| Compound | Space group | System | Functional | Remark | Result |
|---|---|---|---|---|---|
| beta-tungsten diphosphide | - | - | mBEEF | - | density of states within about 0.4 eV of the Fermi level 0.170 states/eV per atom |
| Hf6Sb2As | - | slab model of the (10-10) surface, slab thickness of about 13 Å, indexed in the ordered cell, Hf atoms nearest the surface replaced with Ti | HSE06 | doubtful | work function 3.9 eV |
| (001) Ca3TaN3 surface | Cmcm, no. 63 | 10.2 Å thick film | r2SCAN | - | electron affinity 2.5 eV |
| BaSrIn4P4 | P2/m, no. 10 | - | HSE06 | - | calculated band gap 0.7 eV |